Within r2SCAN+rVV10, Rb8Ce2GdTaS12 in C2 is found to have a modulus of elasticity in shear of 20 GPa and a Young modulus of 51 GPa. K24Ir8O33 in Cmm2, No. 35 was studied in r2SCAN, where its first-step weight loss due to O2 release equals 0.5 %.